DFT results

At the r2SCAN level, CsLiLa₂O₄ in Cmcm shows an elastic constant (C44) of 29.0 GPa, an elastic constant (C55) of 47.6 GPa and an elastic constant (C66) of 22.4 GPa. According to r2SCAN+rVV10, K₂AuBi in Cmcm has an elastic constant (C11) of 37.7 GPa, an elastic constant (C12) of 11.9 GPa, an elastic constant (C13) of 4.8 GPa, an elastic constant (C22) of 39.8 GPa, an elastic constant (C23) of 20.5 GPa and an elastic constant (C33) of 26.0 GPa. According to r2SCAN, Nb₂O₅ in P1 has an elastic constant (C24) of -0.8 GPa, an elastic constant (C25) of 0.1 GPa, an elastic constant (C26) of 0.0 GPa, an elastic constant (C34) of -8.0 GPa, an elastic constant (C35) of -0.4 GPa and an elastic constant (C36) of 0.1 GPa. At the r2SCAN level, Na₂Ca₂(CO₃)₃ in Amm2 shows an elastic constant (C11) of 158 GPa, an elastic constant (C12) of 36.4 GPa, an elastic constant (C13) of 40.5 GPa, an elastic constant (C22) of 144 GPa, an elastic constant (C23) of 42.1 GPa and an elastic constant (C33) of 89.5 GPa. At the r2SCAN level, La4RuZn in F-43m shows an elastic constant (C11) of 67.0 GPa, an elastic constant (C12) of 38.4 GPa and an elastic constant (C44) of 11.9 GPa. At the r2SCAN level, LaY₂Rh₉ in R3̄m shows an elastic constant (C11) of 270 GPa, an elastic constant (C12) of 141 GPa, an elastic constant (C13) of 113 GPa, an elastic constant (C33) of 296 GPa, an elastic constant (C44) of 34.4 GPa and an elastic constant (C14) of 20.3 GPa. According to r2SCAN, SrCaLaBiO6 in Pc has an elastic constant (C46) of 3.4 GPa. At the r2SCAN level, Pd4Ag3Te in I4/mmm (remark: elastically unstable) shows an elastic constant (C11) of 207 GPa, an elastic constant (C12) of 58.9 GPa, an elastic constant (C13) of 123 GPa, an elastic constant (C33) of 143 GPa, an elastic constant (C44) of 48.2 GPa and an elastic constant (C66) of -3.0 GPa.